DFT results

compound, space group, system, functional, remark, K-O bond length (most elongated bond of this type) under a tensile strain of 1% [Å], K-O bond length (most elongated bond of this type) under a tensile strain of 2.5% [Å], K-O bond length (most elongated bond of this type) under a tensile strain of 5% [Å], K-O bond length (most elongated bond of this type) under a tensile strain of 7.5% [Å], K-O bond length (most elongated bond of this type) under a tensile strain of 10% [Å], K-O bond length (most elongated bond of this type) under a tensile strain of 12.5% [Å]
KTaO3, Pm-3m, "cubic perovskite structure, in tension along [110], other stresses relaxed", DFT-r2SCAN, "run without spin, though a magnetic state lies lower at the highest stress; past the first instability in r2SCAN", 2.850, 2.892, 2.963, 3.033, 3.104, 3.174